- Hf10NiSb4Sn in I422: r2SCAN meta-GGA (remark: the crystal is unstable) energy given off on taking up solid Mg 0.54 eV per Mg atom
- In2NSc6 in Fm-3m: r2SCAN meta-GGA (remark: the crystal is unstable) energy given off on taking up solid Mg 0.11 eV per Mg atom